formula  system  method  remark  ΔE vs. AbbA BccB stacking [meV per unit cell]  interlayer separation measured between the facing planes of atoms [Å]
parallel bilayer of InSe in AbbA AbbA stacking  -2% equibiaxial strain, bottom-up stacking notation, uppercase anions  LDA  not checked against measurements  71.39  3.685